{"compound": "IrRhPd", "space_group": "P-3m1", "system": "(10-11)-oriented surface, d_slab = 9.2 Å", "method": "TM", "calculated band gap [eV]": 0.0}
{"compound": "SrZn2Al5", "space_group": "Immm", "system": "(010) surface, 14.6 Å film", "method": "vdW-DF3-opt2", "calculated band gap [eV]": 0.0}
{"compound": "W2Rh3Zn", "space_group": "P4/mmm", "system": "(110) surface, 3.9 Å film", "method": "HSEsol", "calculated band gap [eV]": 0.0}
{"compound": "Ca2In2Bi3", "system": "(001)-oriented slab, approximately 10 Å in thickness, {0001}-oriented in the parent hexagonal frame, cadmium in place of the outermost indium", "method": "HSE06", "calculated band gap [eV]": 0.0}
{"compound": "Pd3Cu7", "space_group": "C2/m", "system": "(100) surface, 6.4 Å film", "method": "HSE06", "calculated band gap [eV]": 0.0}
{"compound": "ScNi8P2", "space_group": "C2/m", "system": "(001) surface, 13.4 Å film", "method": "HSE06", "calculated band gap [eV]": 0.0}
{"compound": "Al3GaTe10", "space_group": "P1", "method": "r2SCAN0", "calculated band gap [eV]": 2.0}
{"compound": "CdZn5Se4Te2", "space_group": "P31m", "method": "WC", "calculated band gap [eV]": 0.9}
{"compound": "RbSrSb", "space_group": "P4/nmm", "system": "(100)-oriented surface, d_slab = 8.4 Å", "method": "HSE06", "calculated band gap [eV]": 1.1}
{"compound": "Sr2SbBr", "space_group": "I4_1/amd", "method": "r2SCAN", "calculated band gap [eV]": 1.3}
{"compound": "BaIn4Bi2", "space_group": "P4_2/mnm", "method": "HSE06", "calculated band gap [eV]": 0.0}
{"compound": "BiSbTe3", "space_group": "R3m", "system": "ultrathin sheet, 2L", "method": "rev-vdW-DF2", "calculated band gap [eV]": 0.4}
{"compound": "Ta4AlGe", "space_group": "I422", "method": "HSE06", "calculated band gap [eV]": 0.0}
{"compound": "V5MoMn4", "space_group": "P4/mmm", "system": "(101)-oriented surface, d_slab = 5.6 Å", "method": "PBEsol", "calculated band gap [eV]": 0.0}
{"compound": "ordered Ge0.75Si0.25", "space_group": "I-42d", "system": "(110)-oriented surface, 15.9-Å-thick slab passivated with hydrogen", "method": "HSE06", "calculated band gap [eV]": 1.4}
{"compound": "Ti2Mo3", "space_group": "R-3m", "system": "(11-20) surface, 8.8 Å film", "method": "PBEsol", "calculated band gap [eV]": 0.0}